DFT results

rhombohedral N8Sc3Zr5 in No. 166, P at an interstitial site; r²SCAN; difference in total cell magnetic moment (with minus without one interstitial P atom) 0.00 μ_B
Ta2NbC2 in C2/c; r²SCAN; theoretical bandgap energy 0.0 eV
monoclinic CoSi2Zr2 in No. 12; r²SCAN; cell volume per atom 16 A^3/atom
MgZr2O5 in Cmcm; r²SCAN; high-frequency dielectric constant ε∞ (r2SCAN) 3.72
α′-Ga2S3 in No. 9; HSE; theoretical direct band gap 2.98 eV; vs measured: band gap 2.8 eV
(011)-oriented monoclinic GeNiSb surface in No. 14, NM calculation; r²SCAN; γ_surf 0.8 J m⁻²
L10 CoPt in P4/mmm, transition: Curie; r2SCAN linear response, Monte Carlo; Curie temperature from linear-response exchange parameters 1025 K; vs measured: CoPt (phase not stated): Curie temperature 480 °C (polycrystal, cast and annealed, 77 wt% Pt)
Be15ZnSi16As32 in I-4; r2SCANh; heat of formation -0.3 eV per atom
tetragonal Mg3Y4Zn in No. 123; r²SCAN; G 29 GPa; Young's modulus of elasticity 72 GPa
tetragonal AuFePd2 in No. 123; OFR2; highest magnetic moment on any atom 3.17 μ_B; magnetisation μ0M 0.73 T; absolute spin polarisation at the Fermi level 55 %; ferromagnetic stabilization energy relative to the lowest competing magnetic order 7 meV per magnetic atom
rhombohedral BiCaO3 in No. 146; QSGW with the vertex; bandgap Eg (QSGW + vertex) 3.56 eV; lowest direct QP bandgap (QSGW incl. vertex correction) 3.83 eV
SmPdIn in P-62m; r²SCAN; volumetric mass density 9.13 g/cm³; formation energy with respect to competing phases -41 meV/atom; DOS(EF) 0.89 per eV per atom
rhombohedral Al2BiNdO6 in No. 146; HSE; volumetric mass density 7.80 g/cm³; formation energy with respect to competing phases 46 meV/atom
(221)-oriented tetragonal As2Ni4Sc surface in No. 136; RPBE; RPBE-calculated hydrogen adsorption energy ΔE_H* -0.54 eV; RPBE-calculated nitrogen adsorption energy ΔE_N* 0.09 eV; DFT-RPBE ΔΔE_ads(H − N) -0.63 eV
hexagonal Ge3NiPr2 in No. 191; r²SCAN; G 64 GPa; Young's modulus of elasticity 156 GPa
Fe5Co6Ge in Immm, (011) surface; r²SCAN; vacuum work function 4.3 eV